Simulation summary

r²SCAN+rVV10 run on tetragonal BaO·2H2O (P4mm) finished: mass density = 4.31 g/cc, energy above the convex hull of competing phases = 98 meV/atom, E_coh = 4.07 eV/atom; vs experimental value: Ba(OH)2(H2O) (phase not stated): density = 3.743 g/cm³ (298 K)
r2SCAN run on cubic Li2RuSi (F-43m) finished: mass density = 4.93 g/cc, E_coh = 3.86 eV/atom, N(EF) = 0.36 per eV per atom
r²SCAN+U run on CuFeF6 (P2/c) finished: mass density = 4.08 g/cc, energy above the convex hull of competing phases = 0 meV/atom
PBE run on orthorhombic Al3B10Li2 (Cmmm) finished: mass density = 2.66 g/cc, energy above the convex hull of competing phases = 36 meV/atom, E_coh = 5.20 eV/atom, N(EF) = 0.19 per eV per atom
r2SCAN run on tetragonal NbO4Tc (P-42_1m) finished: mass density = 6.25 g/cc, energy above the convex hull of competing phases = 0 meV/atom, E_coh = 6.32 eV/atom
r²SCAN+rVV10 run on trigonal CaClI (P3m1) finished: mass density = 3.36 g/cc, energy above the convex hull of competing phases = 34 meV/atom, E_coh = 3.95 eV/atom
r²SCAN+rVV10 run on monoclinic H2O2Zn (P2_1), spin polarisation off finished: mass density = 3.94 g/cc, E_coh = 3.69 eV/atom; vs experimental value: H2O2Zn (P212121): density = 3.03 g/cm³
r²SCAN+U run on monoclinic LaMnO3 (P2_1/c) finished: mass density = 6.59 g/cc, energy above the convex hull of competing phases = -36 meV/atom; vs experimental value: LaMnO3 (Pnma): density = 6600 kg/m³, or 6.6 g/cm³ (298 K, from lattice constants)
r²SCAN+rVV10 run on Ba2BiScO6 (Fm-3m) finished: mass density = 7.11 g/cc, energy above the convex hull of competing phases = -115 meV/atom, E_coh = 5.59 eV/atom
r2SCAN run on IrAsSe (P213) finished: mass density = 10.79 g/cc, E_coh = 4.78 eV/atom; vs experimental value: IrAsSe (pyrite type, Pa-3): density = 10.97 g/cm³ (298 K, X-ray density)
r2SCAN run on hexagonal BaO (P-6m2) finished: mass density = 6.20 g/cc, energy above the convex hull of competing phases = 116 meV/atom, E_coh = 5.08 eV/atom; vs experimental value: BaO (Fm-3m): cohesive energy = 984 kJ/mol (heats of formation); BaO (cubic, Fm-3m): density = 5.992 g/cm³ (single crystal, 298 K)
r²SCAN+U run on rhombohedral F6NiSr (R-3m) finished: mass density = 4.48 g/cc
r²SCAN+rVV10 run on tetragonal EuGeLi2S4 (I-42m) finished: mass density = 3.77 g/cc, energy above the convex hull of competing phases = -32 meV/atom, E_coh = 4.18 eV/atom; vs experimental value: density = 3.694 g/cm³ (tetragonal, 173 K, calculated from X-ray cell)
PBE run on monoclinic B5C11Sc4 (Pm) finished: mass density = 3.39 g/cc, E_coh = 7.07 eV/atom, N(EF) = 0.18 per eV per atom
r2SCAN run on hexagonal Al4NiSc3Si (P-6) finished: mass density = 3.58 g/cc, energy above the convex hull of competing phases = 6 meV/atom, E_coh = 4.65 eV/atom, N(EF) = 0.39 per eV per atom
r2SCAN run on tetragonal Cd5Cu2Rb4S8 (P-42m) finished: mass density = 4.41 g/cc, energy above the convex hull of competing phases = 70 meV/atom, E_coh = 2.97 eV/atom